First-principles data

compound	symmetry	system	functional	remark	total magnetization of the cell [μ_B]	largest local magnetic moment (spin contribution) [μ_B]
Cd3SSe2	P31m	As_{Se} defect (site 2 of 2), 1 in 12	r²SCAN	doubtful	0.238	0.051
CaO4Y2	Fd-3m	Y-site vanadium, 1 in 16	GGA-PBEsol	-	2	1.572